Relaxed structures from a DFT study of the reaction PH2* → PH* + H* (decomposition of an adsorbed fragment; the group's H moves to a surface Ge atom that is two bonds from its site, and its P atom bonds to a surface Ge atom that is two bonds from its site) at the two atoms of one dimer (Ge-PH2 and Ge-H) on otherwise clean Ge(001)-2×1, strained by −3.0% in its plane

They can include metastable forms and reference structures, such as a clean host or a free molecule. Learned potentials proposed many of the starting structures, and made any amorphous part.

A slab (Ge112H35P), relaxed in r2SCAN+rVV10 with the first 64 atoms held:
148
Lattice="15.5209 0 0 0 15.5209 0 0 0 25" pbc="T T F"
H 1.94 0.792 6
H 5.82 0.792 6
H 9.701 0.792 6
H 13.581 0.792 6
H 1.94 3.088 6
H 5.82 3.088 6
H 9.701 3.088 6
H 13.581 3.088 6
H 1.94 4.672 6
H 5.82 4.672 6
H 9.701 4.672 6
H 13.581 4.672 6
H 1.94 6.968 6
H 5.82 6.968 6
H 9.701 6.968 6
H 13.581 6.968 6
H 1.94 8.552 6
H 5.82 8.552 6
H 9.701 8.552 6
H 13.581 8.552 6
H 1.94 10.849 6
H 5.82 10.849 6
H 9.701 10.849 6
H 13.581 10.849 6
H 1.94 12.433 6
H 5.82 12.433 6
H 9.701 12.433 6
H 13.581 12.433 6
H 1.94 14.729 6
H 5.82 14.729 6
H 9.701 14.729 6
H 13.581 14.729 6
Ge 1.94 1.94 7.026
Ge 5.82 1.94 7.026
Ge 9.701 1.94 7.026
Ge 13.581 1.94 7.026
Ge 1.94 5.82 7.026
Ge 5.82 5.82 7.026
Ge 9.701 5.82 7.026
Ge 13.581 5.82 7.026
Ge 1.94 9.701 7.026
Ge 5.82 9.701 7.026
Ge 9.701 9.701 7.026
Ge 13.581 9.701 7.026
Ge 1.94 13.581 7.026
Ge 5.82 13.581 7.026
Ge 9.701 13.581 7.026
Ge 13.581 13.581 7.026
Ge 0 1.94 8.47
Ge 3.88 1.94 8.47
Ge 7.76 1.94 8.47
Ge 11.641 1.94 8.47
Ge 0 5.82 8.47
Ge 3.88 5.82 8.47
Ge 7.76 5.82 8.47
Ge 11.641 5.82 8.47
Ge 0 9.701 8.47
Ge 3.88 9.701 8.47
Ge 7.76 9.701 8.47
Ge 11.641 9.701 8.47
Ge 0 13.581 8.47
Ge 3.88 13.581 8.47
Ge 7.76 13.581 8.47
Ge 11.641 13.581 8.47
Ge 3.938 0 9.914
Ge 7.75 0 9.909
Ge 11.695 0 9.917
Ge 15.504 0.001 9.908
Ge 3.899 3.88 9.907
Ge 7.707 3.879 9.915
Ge 11.655 3.877 9.903
Ge 15.469 3.88 9.913
Ge 3.941 7.76 9.915
Ge 7.74 7.76 9.905
Ge 11.687 7.76 9.91
Ge 15.51 7.761 9.908
Ge 3.899 11.641 9.906
Ge 7.706 11.642 9.914
Ge 11.656 11.643 9.902
Ge 15.469 11.642 9.913
Ge 1.96 0.002 11.272
Ge 1.924 3.881 11.274
Ge 9.686 3.879 11.272
Ge 1.963 7.762 11.275
Ge 9.714 7.759 11.27
Ge 1.923 11.641 11.274
Ge 9.687 11.633 11.27
Ge 9.722 15.519 11.285
Ge 5.852 0.001 11.434
Ge 13.608 0 11.439
Ge 5.792 3.886 11.437
Ge 13.551 3.874 11.427
Ge 5.849 7.76 11.442
Ge 13.602 7.761 11.423
Ge 5.791 11.637 11.435
Ge 13.551 11.648 11.427
Ge 1.939 1.941 12.697
Ge 9.696 1.943 12.707
Ge 1.941 5.821 12.7
Ge 9.671 5.816 12.677
Ge 1.942 9.702 12.701
Ge 9.665 9.701 12.681
Ge 1.938 13.582 12.696
Ge 9.696 13.569 12.7
Ge 5.817 1.941 12.916
Ge 13.576 1.943 12.923
Ge 5.834 5.818 12.931
Ge 13.596 5.82 12.902
Ge 5.832 9.705 12.926
Ge 13.594 9.702 12.902
Ge 5.817 13.581 12.916
Ge 13.578 13.579 12.924
Ge 11.564 5.849 14.247
Ge 11.561 9.677 14.247
Ge 3.811 1.805 14.302
Ge 11.57 1.799 14.316
Ge 0.066 2.075 14.302
Ge 7.817 2.081 14.311
Ge 0.069 5.678 14.306
Ge 7.86 5.719 14.287
Ge 3.818 5.959 14.304
Ge 3.82 9.564 14.303
Ge 0.067 9.838 14.304
Ge 7.851 9.803 14.29
Ge 0.068 13.44 14.304
Ge 7.821 13.443 14.303
Ge 3.811 13.72 14.301
Ge 11.57 13.729 14.312
Ge 8.732 0.002 15.12
Ge 2.903 3.884 15.121
Ge 0.974 7.759 15.12
Ge 2.906 11.64 15.119
Ge 0.977 15.518 15.121
Ge 10.602 3.837 15.159
Ge 10.601 11.691 15.152
Ge 8.358 7.76 15.512
Ge 10.844 7.763 15.555
Ge 3.346 0.001 15.973
Ge 11.099 0.002 15.981
Ge 0.532 3.875 15.974
Ge 8.233 3.904 15.972
Ge 3.341 7.763 15.971
Ge 0.537 11.64 15.974
Ge 8.235 11.624 15.966
H 11.467 7.763 16.96
H 6.234 7.584 17.324
P 7.603 7.606 17.717
H 7.6 9.017 17.91

A slab (Ge112H35P), relaxed in r2SCAN+rVV10 with the first 64 atoms held:
148
Lattice="15.5209 0 0 0 15.5209 0 0 0 25" pbc="T T F"
H 1.94 0.792 6
H 5.82 0.792 6
H 9.701 0.792 6
H 13.581 0.792 6
H 1.94 3.088 6
H 5.82 3.088 6
H 9.701 3.088 6
H 13.581 3.088 6
H 1.94 4.672 6
H 5.82 4.672 6
H 9.701 4.672 6
H 13.581 4.672 6
H 1.94 6.968 6
H 5.82 6.968 6
H 9.701 6.968 6
H 13.581 6.968 6
H 1.94 8.552 6
H 5.82 8.552 6
H 9.701 8.552 6
H 13.581 8.552 6
H 1.94 10.849 6
H 5.82 10.849 6
H 9.701 10.849 6
H 13.581 10.849 6
H 1.94 12.433 6
H 5.82 12.433 6
H 9.701 12.433 6
H 13.581 12.433 6
H 1.94 14.729 6
H 5.82 14.729 6
H 9.701 14.729 6
H 13.581 14.729 6
Ge 1.94 1.94 7.026
Ge 5.82 1.94 7.026
Ge 9.701 1.94 7.026
Ge 13.581 1.94 7.026
Ge 1.94 5.82 7.026
Ge 5.82 5.82 7.026
Ge 9.701 5.82 7.026
Ge 13.581 5.82 7.026
Ge 1.94 9.701 7.026
Ge 5.82 9.701 7.026
Ge 9.701 9.701 7.026
Ge 13.581 9.701 7.026
Ge 1.94 13.581 7.026
Ge 5.82 13.581 7.026
Ge 9.701 13.581 7.026
Ge 13.581 13.581 7.026
Ge 0 1.94 8.47
Ge 3.88 1.94 8.47
Ge 7.76 1.94 8.47
Ge 11.641 1.94 8.47
Ge 0 5.82 8.47
Ge 3.88 5.82 8.47
Ge 7.76 5.82 8.47
Ge 11.641 5.82 8.47
Ge 0 9.701 8.47
Ge 3.88 9.701 8.47
Ge 7.76 9.701 8.47
Ge 11.641 9.701 8.47
Ge 0 13.581 8.47
Ge 3.88 13.581 8.47
Ge 7.76 13.581 8.47
Ge 11.641 13.581 8.47
Ge 3.897 0 9.909
Ge 7.706 0 9.917
Ge 11.652 0 9.91
Ge 15.463 0 9.915
Ge 3.933 3.879 9.912
Ge 7.747 3.878 9.903
Ge 11.698 3.878 9.914
Ge 15.503 3.881 9.907
Ge 3.891 7.76 9.907
Ge 7.715 7.761 9.91
Ge 11.663 7.76 9.905
Ge 15.461 7.761 9.917
Ge 3.932 11.642 9.911
Ge 7.747 11.643 9.903
Ge 11.698 11.642 9.914
Ge 15.502 11.641 9.908
Ge 1.92 -0.001 11.274
Ge 9.678 0 11.285
Ge 1.959 3.881 11.273
Ge 9.718 3.884 11.269
Ge 1.918 7.759 11.277
Ge 9.688 7.761 11.269
Ge 1.958 11.641 11.273
Ge 9.719 11.639 11.271
Ge 5.793 0.001 11.44
Ge 13.549 0 11.437
Ge 5.85 3.872 11.425
Ge 13.61 3.885 11.439
Ge 5.798 7.76 11.421
Ge 13.552 7.761 11.445
Ge 5.849 11.648 11.424
Ge 13.609 11.634 11.44
Ge 1.942 1.94 12.696
Ge 9.706 1.949 12.702
Ge 1.942 5.818 12.702
Ge 9.747 5.817 12.677
Ge 1.94 9.702 12.699
Ge 9.741 9.704 12.677
Ge 1.942 13.58 12.699
Ge 9.707 13.574 12.705
Ge 5.824 1.943 12.925
Ge 13.584 1.941 12.92
Ge 5.806 5.818 12.898
Ge 13.57 5.817 12.932
Ge 5.802 9.703 12.897
Ge 13.567 9.703 12.936
Ge 5.823 13.578 12.922
Ge 13.584 13.579 12.919
Ge 7.845 5.845 14.229
Ge 7.838 9.676 14.231
Ge 0.072 1.802 14.303
Ge 7.833 1.796 14.312
Ge 3.812 2.081 14.303
Ge 11.578 2.08 14.309
Ge 3.817 5.681 14.308
Ge 11.549 5.719 14.301
Ge 0.066 5.957 14.304
Ge 0.066 9.561 14.303
Ge 3.812 9.842 14.306
Ge 11.543 9.799 14.302
Ge 3.815 13.443 14.304
Ge 11.581 13.443 14.313
Ge 0.071 13.716 14.306
Ge 7.831 13.726 14.311
Ge 2.905 0.001 15.12
Ge 10.665 0.001 15.122
Ge 0.98 3.882 15.123
Ge 2.906 7.76 15.121
Ge 0.98 11.637 15.123
Ge 8.798 3.837 15.158
Ge 8.795 11.685 15.151
Ge 11.018 7.758 15.509
Ge 8.533 7.759 15.555
Ge 0.538 -0.001 15.973
Ge 8.296 0 15.978
Ge 3.351 3.878 15.978
Ge 11.167 3.9 15.976
Ge 0.539 7.759 15.973
Ge 3.352 11.643 15.978
Ge 11.161 11.62 15.973
H 11.512 7.76 16.967
H 6.306 7.95 17.266
P 7.613 7.583 17.692
H 7.947 8.916 18.06

A slab (Ge112H35P), relaxed in r2SCAN+rVV10 with the first 64 atoms held:
148
Lattice="15.5209 0 0 0 15.5209 0 0 0 25" pbc="T T F"
H 1.94 0.792 6
H 5.82 0.792 6
H 9.701 0.792 6
H 13.581 0.792 6
H 1.94 3.088 6
H 5.82 3.088 6
H 9.701 3.088 6
H 13.581 3.088 6
H 1.94 4.672 6
H 5.82 4.672 6
H 9.701 4.672 6
H 13.581 4.672 6
H 1.94 6.968 6
H 5.82 6.968 6
H 9.701 6.968 6
H 13.581 6.968 6
H 1.94 8.552 6
H 5.82 8.552 6
H 9.701 8.552 6
H 13.581 8.552 6
H 1.94 10.849 6
H 5.82 10.849 6
H 9.701 10.849 6
H 13.581 10.849 6
H 1.94 12.433 6
H 5.82 12.433 6
H 9.701 12.433 6
H 13.581 12.433 6
H 1.94 14.729 6
H 5.82 14.729 6
H 9.701 14.729 6
H 13.581 14.729 6
Ge 1.94 1.94 7.026
Ge 5.82 1.94 7.026
Ge 9.701 1.94 7.026
Ge 13.581 1.94 7.026
Ge 1.94 5.82 7.026
Ge 5.82 5.82 7.026
Ge 9.701 5.82 7.026
Ge 13.581 5.82 7.026
Ge 1.94 9.701 7.026
Ge 5.82 9.701 7.026
Ge 9.701 9.701 7.026
Ge 13.581 9.701 7.026
Ge 1.94 13.581 7.026
Ge 5.82 13.581 7.026
Ge 9.701 13.581 7.026
Ge 13.581 13.581 7.026
Ge 0 1.94 8.47
Ge 3.88 1.94 8.47
Ge 7.76 1.94 8.47
Ge 11.641 1.94 8.47
Ge 0 5.82 8.47
Ge 3.88 5.82 8.47
Ge 7.76 5.82 8.47
Ge 11.641 5.82 8.47
Ge 0 9.701 8.47
Ge 3.88 9.701 8.47
Ge 7.76 9.701 8.47
Ge 11.641 9.701 8.47
Ge 0 13.581 8.47
Ge 3.88 13.581 8.47
Ge 7.76 13.581 8.47
Ge 11.641 13.581 8.47
Ge 3.938 0 9.914
Ge 7.75 0 9.909
Ge 11.696 0 9.917
Ge 15.504 0.001 9.909
Ge 3.898 3.88 9.907
Ge 7.705 3.879 9.915
Ge 11.654 3.877 9.903
Ge 15.468 3.88 9.913
Ge 3.94 7.76 9.916
Ge 7.739 7.761 9.905
Ge 11.687 7.76 9.91
Ge 15.509 7.761 9.908
Ge 3.897 11.641 9.906
Ge 7.705 11.642 9.915
Ge 11.655 11.643 9.902
Ge 15.468 11.642 9.913
Ge 1.96 0.002 11.273
Ge 1.922 3.882 11.274
Ge 9.685 3.88 11.272
Ge 1.962 7.763 11.277
Ge 9.714 7.76 11.269
Ge 1.922 11.641 11.274
Ge 9.686 11.633 11.27
Ge 9.723 15.519 11.284
Ge 5.852 0 11.435
Ge 13.608 0 11.44
Ge 5.791 3.887 11.437
Ge 13.551 3.874 11.427
Ge 5.849 7.761 11.443
Ge 13.602 7.761 11.424
Ge 5.79 11.637 11.436
Ge 13.55 11.647 11.427
Ge 1.939 1.942 12.698
Ge 9.694 1.943 12.706
Ge 1.94 5.821 12.7
Ge 9.666 5.816 12.677
Ge 1.94 9.704 12.703
Ge 9.661 9.701 12.68
Ge 1.938 13.583 12.697
Ge 9.696 13.57 12.699
Ge 5.817 1.942 12.916
Ge 13.577 1.943 12.924
Ge 5.833 5.818 12.932
Ge 13.595 5.819 12.902
Ge 5.831 9.705 12.928
Ge 13.593 9.703 12.902
Ge 5.816 13.58 12.918
Ge 13.577 13.578 12.925
Ge 11.56 5.848 14.243
Ge 11.558 9.676 14.243
Ge 3.811 1.804 14.304
Ge 11.568 1.798 14.315
Ge 0.067 2.076 14.303
Ge 7.817 2.081 14.312
Ge 0.068 5.676 14.306
Ge 7.859 5.721 14.291
Ge 3.816 5.96 14.303
Ge 3.817 9.564 14.304
Ge 0.066 9.839 14.307
Ge 7.85 9.804 14.294
Ge 0.067 13.439 14.304
Ge 7.823 13.442 14.304
Ge 3.809 13.719 14.303
Ge 11.566 13.728 14.311
Ge 8.733 0.002 15.121
Ge 2.902 3.883 15.122
Ge 0.971 7.758 15.121
Ge 2.903 11.639 15.123
Ge 0.978 15.518 15.12
Ge 10.599 3.837 15.157
Ge 10.601 11.689 15.156
Ge 8.361 7.76 15.517
Ge 10.848 7.763 15.553
Ge 3.345 0.001 15.973
Ge 11.101 0.001 15.979
Ge 0.532 3.874 15.977
Ge 8.23 3.904 15.974
Ge 3.338 7.762 15.971
Ge 0.533 11.64 15.977
Ge 8.233 11.624 15.969
H 11.473 7.763 16.956
H 6.246 7.622 17.349
P 7.62 7.606 17.727
H 7.657 9.014 17.932

A slab (Ge112H37P), relaxed in r2SCAN+rVV10 with the first 64 atoms held:
150
Lattice="15.5209 0 0 0 15.5209 0 0 0 25" pbc="T T F"
H 1.94 0.792 6
H 5.82 0.792 6
H 9.701 0.792 6
H 13.581 0.792 6
H 1.94 3.088 6
H 5.82 3.088 6
H 9.701 3.088 6
H 13.581 3.088 6
H 1.94 4.672 6
H 5.82 4.672 6
H 9.701 4.672 6
H 13.581 4.672 6
H 1.94 6.968 6
H 5.82 6.968 6
H 9.701 6.968 6
H 13.581 6.968 6
H 1.94 8.552 6
H 5.82 8.552 6
H 9.701 8.552 6
H 13.581 8.552 6
H 1.94 10.849 6
H 5.82 10.849 6
H 9.701 10.849 6
H 13.581 10.849 6
H 1.94 12.433 6
H 5.82 12.433 6
H 9.701 12.433 6
H 13.581 12.433 6
H 1.94 14.729 6
H 5.82 14.729 6
H 9.701 14.729 6
H 13.581 14.729 6
Ge 1.94 1.94 7.026
Ge 5.82 1.94 7.026
Ge 9.701 1.94 7.026
Ge 13.581 1.94 7.026
Ge 1.94 5.82 7.026
Ge 5.82 5.82 7.026
Ge 9.701 5.82 7.026
Ge 13.581 5.82 7.026
Ge 1.94 9.701 7.026
Ge 5.82 9.701 7.026
Ge 9.701 9.701 7.026
Ge 13.581 9.701 7.026
Ge 1.94 13.581 7.026
Ge 5.82 13.581 7.026
Ge 9.701 13.581 7.026
Ge 13.581 13.581 7.026
Ge 0 1.94 8.47
Ge 3.88 1.94 8.47
Ge 7.76 1.94 8.47
Ge 11.641 1.94 8.47
Ge 0 5.82 8.47
Ge 3.88 5.82 8.47
Ge 7.76 5.82 8.47
Ge 11.641 5.82 8.47
Ge 0 9.701 8.47
Ge 3.88 9.701 8.47
Ge 7.76 9.701 8.47
Ge 11.641 9.701 8.47
Ge 0 13.581 8.47
Ge 3.88 13.581 8.47
Ge 7.76 13.581 8.47
Ge 11.641 13.581 8.47
Ge 15.479 0 9.914
Ge 3.901 3.884 9.92
Ge 7.717 3.883 9.922
Ge 11.634 3.889 9.925
Ge 15.455 3.88 9.917
Ge 11.719 7.742 9.889
Ge 3.926 7.751 9.901
Ge 7.747 7.757 9.898
Ge 15.514 7.759 9.907
Ge 3.893 11.649 9.9
Ge 7.718 11.645 9.903
Ge 15.477 11.645 9.912
Ge 11.689 11.661 9.886
Ge 3.927 15.516 9.92
Ge 7.74 15.519 9.911
Ge 11.66 15.511 9.937
Ge 9.743 7.705 11.219
Ge 9.713 11.702 11.224
Ge 1.942 0.003 11.271
Ge 1.914 3.879 11.275
Ge 9.664 3.915 11.329
Ge 1.965 7.764 11.28
Ge 1.928 11.64 11.278
Ge 9.679 15.498 11.327
Ge 13.541 3.877 11.445
Ge 5.835 7.733 11.405
Ge 13.616 7.751 11.426
Ge 5.797 11.657 11.407
Ge 13.571 11.659 11.432
Ge 5.848 15.509 11.443
Ge 5.811 3.888 11.453
Ge 13.581 15.516 11.456
Ge 9.869 9.703 12.475
Ge 1.933 1.939 12.703
Ge 9.729 1.942 12.7
Ge 1.922 5.821 12.699
Ge 1.986 9.703 12.71
Ge 1.917 13.585 12.694
Ge 9.646 5.868 12.765
Ge 5.802 9.696 12.829
Ge 9.654 13.553 12.778
Ge 5.804 1.932 12.919
Ge 13.554 1.938 12.941
Ge 13.566 5.825 12.929
Ge 13.643 9.702 12.883
Ge 5.813 13.564 12.945
Ge 5.823 5.831 12.956
Ge 13.538 13.579 12.956
Ge 7.967 9.681 13.859
Ge 11.597 9.711 14.172
Ge 3.803 1.794 14.314
Ge 11.535 1.84 14.323
Ge 7.842 1.958 14.261
Ge 0.056 2.069 14.304
Ge 0.055 5.675 14.315
Ge 11.53 5.835 14.283
Ge 3.793 5.954 14.301
Ge 3.866 9.558 14.323
Ge 0.102 9.829 14.299
Ge 0.051 13.431 14.309
Ge 3.787 13.717 14.294
Ge 11.506 13.657 14.344
Ge 7.808 5.899 14.413
Ge 7.766 13.438 14.452
Ge 2.89 3.875 15.127
Ge 0.988 7.749 15.128
Ge 2.916 11.629 15.123
Ge 0.965 15.511 15.124
Ge 8.827 15.481 15.238
Ge 10.946 7.827 15.533
Ge 8.465 8.038 15.546
Ge 8.496 11.308 15.548
Ge 10.965 11.604 15.528
Ge 8.495 3.884 15.606
Ge 10.978 3.856 15.557
Ge 11.203 -0.001 15.982
Ge 0.524 3.867 15.977
Ge 3.361 7.749 15.98
Ge 0.547 11.628 15.975
Ge 3.336 15.509 15.979
H 6.474 9.684 16.787
H 7.925 3.792 17.03
H 11.526 3.888 16.992
H 11.536 7.898 16.951
H 11.529 11.5 16.955
P 7.828 9.681 17.246

A slab (Ge112H35P), relaxed in r2SCAN+rVV10 with the first 64 atoms held:
148
Lattice="15.5209 0 0 0 15.5209 0 0 0 25" pbc="T T F"
H 1.94 0.792 6
H 5.82 0.792 6
H 9.701 0.792 6
H 13.581 0.792 6
H 1.94 3.088 6
H 5.82 3.088 6
H 9.701 3.088 6
H 13.581 3.088 6
H 1.94 4.672 6
H 5.82 4.672 6
H 9.701 4.672 6
H 13.581 4.672 6
H 1.94 6.968 6
H 5.82 6.968 6
H 9.701 6.968 6
H 13.581 6.968 6
H 1.94 8.552 6
H 5.82 8.552 6
H 9.701 8.552 6
H 13.581 8.552 6
H 1.94 10.849 6
H 5.82 10.849 6
H 9.701 10.849 6
H 13.581 10.849 6
H 1.94 12.433 6
H 5.82 12.433 6
H 9.701 12.433 6
H 13.581 12.433 6
H 1.94 14.729 6
H 5.82 14.729 6
H 9.701 14.729 6
H 13.581 14.729 6
Ge 1.94 1.94 7.026
Ge 5.82 1.94 7.026
Ge 9.701 1.94 7.026
Ge 13.581 1.94 7.026
Ge 1.94 5.82 7.026
Ge 5.82 5.82 7.026
Ge 9.701 5.82 7.026
Ge 13.581 5.82 7.026
Ge 1.94 9.701 7.026
Ge 5.82 9.701 7.026
Ge 9.701 9.701 7.026
Ge 13.581 9.701 7.026
Ge 1.94 13.581 7.026
Ge 5.82 13.581 7.026
Ge 9.701 13.581 7.026
Ge 13.581 13.581 7.026
Ge 0 1.94 8.47
Ge 3.88 1.94 8.47
Ge 7.76 1.94 8.47
Ge 11.641 1.94 8.47
Ge 0 5.82 8.47
Ge 3.88 5.82 8.47
Ge 7.76 5.82 8.47
Ge 11.641 5.82 8.47
Ge 0 9.701 8.47
Ge 3.88 9.701 8.47
Ge 7.76 9.701 8.47
Ge 11.641 9.701 8.47
Ge 0 13.581 8.47
Ge 3.88 13.581 8.47
Ge 7.76 13.581 8.47
Ge 11.641 13.581 8.47
Ge 15.483 0 9.912
Ge 3.901 3.883 9.92
Ge 7.716 3.882 9.923
Ge 11.637 3.889 9.925
Ge 15.456 3.881 9.917
Ge 11.717 7.741 9.89
Ge 3.923 7.751 9.9
Ge 7.744 7.756 9.897
Ge 15.514 7.76 9.906
Ge 3.893 11.649 9.9
Ge 7.715 11.645 9.905
Ge 15.477 11.644 9.911
Ge 11.69 11.662 9.888
Ge 3.928 15.516 9.919
Ge 7.744 15.518 9.916
Ge 11.659 15.51 9.94
Ge 9.743 7.701 11.22
Ge 9.712 11.705 11.225
Ge 1.944 0.005 11.271
Ge 1.915 3.88 11.275
Ge 9.666 3.916 11.327
Ge 1.963 7.765 11.28
Ge 1.928 11.64 11.278
Ge 9.685 15.496 11.343
Ge 13.544 3.879 11.444
Ge 5.83 7.732 11.402
Ge 13.616 7.753 11.425
Ge 5.794 11.657 11.41
Ge 13.572 11.658 11.432
Ge 5.848 15.508 11.442
Ge 5.81 3.888 11.455
Ge 13.585 15.518 11.452
Ge 9.861 9.704 12.471
Ge 1.935 1.941 12.704
Ge 9.72 1.954 12.71
Ge 1.92 5.822 12.698
Ge 1.983 9.704 12.712
Ge 1.917 13.587 12.692
Ge 9.635 5.861 12.769
Ge 5.793 9.693 12.828
Ge 9.641 13.537 12.802
Ge 5.801 1.93 12.92
Ge 13.56 1.939 12.938
Ge 13.567 5.828 12.927
Ge 13.638 9.701 12.884
Ge 5.811 13.565 12.948
Ge 5.818 5.833 12.955
Ge 13.546 13.581 12.952
Ge 7.958 9.67 13.855
Ge 11.595 9.731 14.174
Ge 3.803 1.792 14.317
Ge 11.548 1.849 14.323
Ge 7.833 1.952 14.271
Ge 0.058 2.069 14.304
Ge 0.054 5.676 14.313
Ge 11.535 5.836 14.282
Ge 3.789 5.951 14.301
Ge 3.861 9.554 14.327
Ge 0.098 9.829 14.298
Ge 0.053 13.432 14.309
Ge 3.784 13.714 14.294
Ge 11.524 13.663 14.348
Ge 7.797 5.898 14.418
Ge 7.748 13.426 14.478
Ge 2.889 3.872 15.13
Ge 0.985 7.749 15.129
Ge 2.912 11.627 15.124
Ge 0.966 15.512 15.126
Ge 8.827 15.471 15.23
Ge 10.945 7.834 15.52
Ge 8.465 8.034 15.547
Ge 8.492 3.884 15.612
Ge 10.991 3.863 15.587
Ge 8.496 11.291 15.554
Ge 10.981 11.613 15.567
Ge 11.201 0.006 15.968
Ge 0.52 3.868 15.978
Ge 3.357 7.745 15.982
Ge 0.542 11.628 15.975
Ge 3.337 15.506 15.98
H 6.466 9.668 16.772
H 11.536 7.897 16.937
H 7.9 3.797 17.028
P 7.814 9.665 17.247

A slab (Ge112H37P), relaxed in r2SCAN+rVV10 with the first 64 atoms held:
150
Lattice="15.5209 0 0 0 15.5209 0 0 0 25" pbc="T T F"
H 1.94 0.792 6
H 5.82 0.792 6
H 9.701 0.792 6
H 13.581 0.792 6
H 1.94 3.088 6
H 5.82 3.088 6
H 9.701 3.088 6
H 13.581 3.088 6
H 1.94 4.672 6
H 5.82 4.672 6
H 9.701 4.672 6
H 13.581 4.672 6
H 1.94 6.968 6
H 5.82 6.968 6
H 9.701 6.968 6
H 13.581 6.968 6
H 1.94 8.552 6
H 5.82 8.552 6
H 9.701 8.552 6
H 13.581 8.552 6
H 1.94 10.849 6
H 5.82 10.849 6
H 9.701 10.849 6
H 13.581 10.849 6
H 1.94 12.433 6
H 5.82 12.433 6
H 9.701 12.433 6
H 13.581 12.433 6
H 1.94 14.729 6
H 5.82 14.729 6
H 9.701 14.729 6
H 13.581 14.729 6
Ge 1.94 1.94 7.026
Ge 5.82 1.94 7.026
Ge 9.701 1.94 7.026
Ge 13.581 1.94 7.026
Ge 1.94 5.82 7.026
Ge 5.82 5.82 7.026
Ge 9.701 5.82 7.026
Ge 13.581 5.82 7.026
Ge 1.94 9.701 7.026
Ge 5.82 9.701 7.026
Ge 9.701 9.701 7.026
Ge 13.581 9.701 7.026
Ge 1.94 13.581 7.026
Ge 5.82 13.581 7.026
Ge 9.701 13.581 7.026
Ge 13.581 13.581 7.026
Ge 0 1.94 8.47
Ge 3.88 1.94 8.47
Ge 7.76 1.94 8.47
Ge 11.641 1.94 8.47
Ge 0 5.82 8.47
Ge 3.88 5.82 8.47
Ge 7.76 5.82 8.47
Ge 11.641 5.82 8.47
Ge 0 9.701 8.47
Ge 3.88 9.701 8.47
Ge 7.76 9.701 8.47
Ge 11.641 9.701 8.47
Ge 0 13.581 8.47
Ge 3.88 13.581 8.47
Ge 7.76 13.581 8.47
Ge 11.641 13.581 8.47
Ge 3.916 -0.001 9.917
Ge 7.732 0.001 9.919
Ge 11.681 0 9.912
Ge 15.485 0 9.911
Ge 3.913 3.877 9.902
Ge 7.73 3.881 9.913
Ge 11.656 3.879 9.916
Ge 15.496 3.875 9.903
Ge 3.924 7.76 9.916
Ge 7.706 7.761 9.912
Ge 11.673 7.76 9.902
Ge 15.496 7.76 9.902
Ge 3.915 11.644 9.903
Ge 7.731 11.64 9.913
Ge 11.658 11.641 9.915
Ge 15.498 11.647 9.904
Ge 1.935 0.001 11.281
Ge 9.713 0 11.287
Ge 1.944 3.886 11.272
Ge 9.692 3.912 11.307
Ge 1.94 7.761 11.271
Ge 9.696 7.76 11.252
Ge 1.946 11.638 11.273
Ge 9.694 11.605 11.304
Ge 5.823 0 11.446
Ge 13.584 0.001 11.439
Ge 5.814 3.881 11.417
Ge 13.585 3.859 11.409
Ge 13.585 7.76 11.409
Ge 5.816 11.639 11.417
Ge 13.586 11.662 11.408
Ge 5.817 7.761 11.466
Ge 1.945 1.947 12.698
Ge 9.697 1.951 12.711
Ge 1.978 5.818 12.682
Ge 9.653 5.868 12.716
Ge 1.979 9.704 12.682
Ge 9.655 9.653 12.718
Ge 1.947 13.577 12.702
Ge 9.696 13.567 12.703
Ge 5.82 1.947 12.915
Ge 13.585 1.946 12.928
Ge 5.813 5.791 12.925
Ge 13.59 5.8 12.866
Ge 5.817 9.731 12.927
Ge 13.591 9.721 12.865
Ge 5.821 13.573 12.915
Ge 13.586 13.575 12.925
Ge 0.078 5.843 14.242
Ge 11.579 5.826 14.226
Ge 0.078 9.675 14.24
Ge 11.581 9.689 14.229
Ge 0.077 1.791 14.309
Ge 11.577 1.789 14.316
Ge 3.817 2.081 14.306
Ge 7.82 2.082 14.315
Ge 3.792 5.719 14.292
Ge 7.822 5.718 14.3
Ge 3.792 9.801 14.291
Ge 7.826 9.798 14.304
Ge 3.821 13.439 14.31
Ge 7.825 13.438 14.31
Ge 0.075 13.725 14.309
Ge 11.574 13.731 14.307
Ge 2.911 -0.001 15.123
Ge 8.728 0 15.123
Ge 1.041 3.832 15.156
Ge 10.609 3.822 15.172
Ge 1.04 11.685 15.156
Ge 10.613 11.697 15.164
Ge 0.785 7.759 15.546
Ge 3.267 7.761 15.499
Ge 7.845 7.755 15.612
Ge 11.449 7.755 15.684
Ge 3.409 3.904 15.97
Ge 8.239 3.904 15.979
Ge 3.409 11.615 15.97
Ge 8.248 11.617 15.973
Ge 0.539 15.519 15.978
Ge 11.102 15.517 15.981
H 6.609 7.752 16.537
H 12.716 7.754 16.561
H 0.153 7.76 16.944
H 3.759 7.762 16.956
P 9.631 7.592 17.12
H 9.642 8.975 17.469
